First-principles data

LAK predicts that monoclinic BaO6PbSnTi (No. 6) has a volume per atom of 13.7 Å^3/atom.

MACE-MPA-0 (machine-learned potential) predicts that rhombohedral AsHg2I (No. 160) has a volume per atom of 35.2 Å^3/atom.

DFT (PBE) gives cubic ordered Si0.25Ge0.75C (No. 221) a volume per atom of 10.0 Å^3/atom.

PET-MAD-S 1.6 (machine-learned potential) gives monoclinic tungsten molybdenum carbide (WMoC) (No. 14) a volume per atom of 12.4 Å^3/atom.